First-principles data

Crystal  Space group  System  Theory  Remark  ω<sub>max</sub>(Γ) [1/cm]
pyrophyllite dehydroxylate (Al<sub>2</sub>Si<sub>4</sub>O<sub>11</sub>)  -  under uniaxial strain of +0.75% in the [010] direction  HSE06+D3(BJ)  without LO-TO splitting  1148
Cd3ZnS2Se2  R3m  -  HISS  without LO-TO splitting  326